Compound; Symmetry; System; Functional; Remark; Result
monoclinic Ta2NbVS10; Pm; -; B1WC; doubtful: it includes the strain energy of another functional's geometry; E_mix (ref. Nb3VS10 and Ta3VS10, both Pm) -0.817 meV per atom
tetragonal iron disilicide; -; substitutional titanium impurity at the silicon site (Ti_Si), on 1 of 16 sublattice sites; r²SCAN; -; "length of lattice vector a 2.686 Å; lattice parameter c 5.180 Å; average distance from the dopant site to its 5 nearest neighbors 2.457 Å; relative change in mean atomic volume 1.931 %"
tetragonal AgZnGa; I4mm; substitutional cadmium impurity at the zinc site (Cd_Zn), on 1 of 9 sublattice sites; SOGGA11; doubtful: it includes the strain energy of another functional's geometry; energy of substitution 0.18 eV
tetragonal Zr2ZnIn(100) surface; I4/mmm; slab thickness = 10.8 Å; HSE; -; electron work function 3.91 eV
tetragonal Y3Rh2In(110) surface; P4/mmm; slab thickness = 7.2 Å; vdW-DF2; doubtful: it includes the strain energy of another functional's geometry; specific surface energy 0.87 J m-2
monoclinic InAl7PAs7; Cm; neutral arsenic vacancy defect (v_As) (site 4 of 5), calculated in a cell of 32 atoms; r²SCAN; doubtful: the moment doesn't fit the electron count, so bands are partly filled on this k-mesh; "net μ_spin per cell 0.889 μ_B; maximum local spin moment 0.099 μ_B"
cubic ScTaAl4; F-43m; neutral scandium antisite on the aluminum site (Sc_Al), 24-site supercell, all Δμ = 0 relative to the elemental phases; OFR2; -; formation enthalpy 1.48 eV
rhombohedral Ag2CuAl2; R3m; substitutional palladium impurity at the copper site (Pd_Cu), on 1 of 7 sublattice sites; SevenNet-0 (machine-learned potential); -; energy of substitution -1.13 eV
orthorhombic Cu2GeS3 (copper germanium sulfide); Imm2; (010) surface, slab thickness = 22.1 Å; HSE; -; ionization energy 5.30 eV
triclinic TaMo3S4Se4; P1; -; r2SCAN+rVV10; -; DOS within ~0.4 eV of EF 0.281 states/eV per atom
triclinic PdSiGe2P2; P1; -; PET-MAD-S 1.6 (machine-learned potential); -; E_f -0.21 eV/atom
orthorhombic HgZn2S3; Pmm2; substitutional cadmium impurity at the mercury site (Cd_Hg), with 12.5% cadmium; r²SCAN; -; "theoretical maximum gap around the Fermi energy 1.384 eV; theoretical energy separation between the highest filled and lowest empty states 1.384 eV"
orthorhombic Ba2PN3(110) surface; Cmcm; slab thickness = 16.4 Å; GGA-PBEsol; -; theoretical Eg^dir 1.021 eV
rhombohedral CuSiAsS(11-20) surface; R3m; slab thickness = 7.5 Å; r2SCAN+SOC; -; electron affinity 4.70 eV
D0c Pt3Al; -; substitutional germanium impurity at the platinum site (Ge_Pt) (site 1 of 2), on 1 of 24 sublattice sites; r2SCAN+SOC; -; DOS within ~0.4 eV of EF 0.427 states/eV per atom
rhombohedral BaSrPtZn(11-20) surface; R3m; slab thickness = 8.9 Å; rMS-RPBEl; -; electron work function 2.44 eV
trigonal SrZnO2 (strontium zinc oxide); P3121; (10-10) surface, slab thickness = 16.3 Å; HSE; -; specific surface energy 0.96 J m-2
Zn7S4Te3; R3m; neutral Zn vacancy (site 3 of 7), 42-atom cell, from the pure elements; GGA-PBEsol; -; formation enthalpy 3.37 eV
triclinic AgGa4Al3; P-1; neutral gallium vacancy defect (v_Ga) (12-fold site), calculated in a cell of 32 atoms; HSE; -; DOS within ~0.4 eV of EF 0.344 states/eV per atom
tetragonal Zr4CN3(110) surface; P4/mmm; slab thickness = 6.9 Å; HSEsol; -; theoretical band gap 0.00 eV
LiCaCoH6; -; (110) film, about 9 Å thick; vdW-DF2; -; ionization energy 5.20 eV
tetragonal TiS2 (titanium disulfide); I41/amd; substitutional silver impurity at the titanium site (Ag_Ti), on 1 of 8 sublattice sites; r²SCAN; -; energy of substitution 6.01 eV
hexagonal SnAt2; P63mc; 2D sheet, 2-layer; r2SCAN+rVV10; -; "average nearest-neighbor distance ⟨dNN⟩ 3.263 Å; z_max − z_min of the atomic positions 11.14 Å; mean interlayer spacing ⟨d⟩ 7.242 Å"
orthorhombic Ti2Ru3RhAl2; Pmm2; -; r²SCAN; -; "length of lattice vector a 3.041 Å; length of lattice vector b 4.268 Å; lattice parameter c 8.536 Å"
rhombohedral SrPdBi2O6; R3; substitutional barium impurity at the strontium site (Ba_Sr), on 1 of 4 sublattice sites; HSE; doubtful: the cells may differ in a second way, such as a distortion that only some of them made, so their differences needn't come from the stated change; "theoretical maximum gap around the Fermi energy 2.136 eV; theoretical energy separation between the highest filled and lowest empty states 2.136 eV"
tetragonal Ti2NbPd(110) surface; P4/mmm; slab thickness = 4.5 Å; PET-OMat-S (machine-learned potential); -; specific surface energy 1.74 J m-2
Rb4ZnCdPbSn; Cm; -; vdW-DF3-opt1; doubtful: it includes the strain energy of another functional's geometry; E_f -0.20 eV/atom
Nb3TeCl7; -; neutral chlorine vacancy defect (v_Cl) (site 2 of 3) in a sheet, calculated in a cell of 33 atoms; r²SCAN; doubtful; ionization energy 4.82 eV
matlockite-type BaFCl; P4/nmm; neutral Ba interstitial, 24-atom cell, from the pure elements; GGA-PBEsol; -; formation enthalpy 5.64 eV
monoclinic BeZnTe2; Cm; -; SCAN+rVV10; doubtful: it includes the strain energy of another functional's geometry; E_f -0.43 eV/atom
tetragonal Hf2NbC3; I4/mmm; neutral hafnium vacancy defect (v_Hf), 30-site supercell, all Δμ = 0 relative to the elemental phases; PET-MAD-S 1.6 (machine-learned potential); -; formation enthalpy 7.73 eV
triclinic B5P2AsBiSb; P1; -; HLE16; -; orientationally averaged effective hole mass (harmonic average) 0.345 mₑ